Calculated properties

We ran r²SCAN+rVV10 with HSE06 band edges on the cubic CaO(100)/hexagonal AlN(10-10) heterojunction and found that its valence band offset (CaO relative to AlN) is -0.951 eV and its conduction band offset (CaO relative to AlN) is -1.28 eV.
We ran G₀W₀@r²SCAN on Ca6TiO8 in Fm-3m and found that its calculated lowest direct G₀W₀ quasiparticle gap including SOC is 6.07 eV and its calculated offset of the smallest direct gap above the band gap in G0W0 with SOC is 0.00 eV.